Calculated properties

| Compound | Space group | Case | Method | Remark | Result | observed |
|---|---|---|---|---|---|---|
| K4ThO4(010) | C2/m, #12 | 3.7 Å film | r²SCAN | - | calculated lowest direct bandgap 1.524 eV | - |
| LaCuO3 | Imma, #74 | neutral missing O atom (5-fold site), 40-atom cell, from the pure elements | MACE-MPA-0 (machine-learned potential) | - | formation enthalpy 1.4 eV | - |
| C14 ZrV2(10-10) | - | 4.5 Å film | HSE12s | - | calculated energy gap 0.0 eV | bulk ZrV2 (Fd-3m): band gap = 0 eV (a metal, no gap) |
| MgV6P4 | P-6m2, #187 | C substituting for P (6-fold site), 1 in 12 | r²SCAN | - | lattice parameter a 7.168 angstrom; length of lattice vector c 3.263 angstrom; average distance from the dopant site to its 6 nearest neighbors 2.248 angstrom; volume change per atom -1.893 % | - |
| Pt2Cu3Al4 | P2/m | Zn substituting for Cu (next to 5 Al, 2 Cu and 3 Pt), 1 in 12 | MACE-MPA-0 (machine-learned potential) | - | energy of substitution 0.2 eV | - |
| AuAg2 | Immm, #71 | Pd substituting for Au, 1 in 9 | r²SCAN | doubtful | near-Fermi-level density of states (DOS, window half-width ≈ 0.4 eV) 0.241 states/eV per atom | - |
| Y2Co3Ge | R-3m, #166 | Zr substituting for Y, 1 in 8 | r²SCAN | - | lattice parameter a 5.220 angstrom; length of lattice vector c 11.67 angstrom; average distance from the dopant site to its 16 nearest neighbors 2.961 angstrom; volume change per atom -1.125 % | - |
| YWC2 | Pnma, #62 | - | PBEsol | - | near-Fermi-level density of states (DOS, window half-width ≈ 0.4 eV) 0.320 states/eV per atom | - |
| VGaO3(010) | Cmcm, #63 | 6.0 Å film | PBEsol+DMFT | not the ground state | maximum long-time d-shell magnetic moment in the paramagnetic phase 1.944 Bohr magnetons; largest instantaneous d-shell magnetic moment 2.126 Bohr magnetons | - |
| Mg5PdAg4(101) | P4/mmm, #123 | 12.7 Å film | PBEsol | - | near-Fermi-level density of states (DOS, window half-width ≈ 0.2 eV) 0.337 states/eV per atom | - |
| BaCu(11-20) | R-3m, #166 | 6.6 Å film | SevenNet-l3i5 (machine-learned potential) | - | γ_surf 0.3 J/m² | - |
| CaSn2S4 | Ama2, #40 | neutral missing S atom (3-fold site), 28-atom cell, from the pure elements | PET-OMat-S+D3(BJ) (machine-learned potential) | - | formation enthalpy 1.3 eV | - |